First-principles data

optB88-vdW//rev-vdW-DF2 predicts that NO(ads) on Ru(0001) (1.9 CH3C5H4/nm² preadsorbed) (1.59 nm² cell) (remark: the same calculation in rev-vdW-DF2 missed its lab check on clean surfaces) has an energy of adsorption (negative = exothermic) of -2.97 eV.
rev-vdW-DF2 gives H2 on Mo(321) with 2.7 preadsorbed CH2CHCH2 per nm² (1.11 nm² cell) (remark: this method missed its lab check on clean surfaces) an energy of adsorption (negative = exothermic) of -0.22 eV.
RPBE//rev-vdW-DF2 gives NO adsorbed on the Ir(111) surface with 1.9 preadsorbed Cp ligands per nm² (1.61 nm² cell) (remark: the same calculation in rev-vdW-DF2 missed its lab check on clean surfaces; the layer has a lower arrangement that the search missed) an energy of adsorption (negative = exothermic) of -1.51 eV.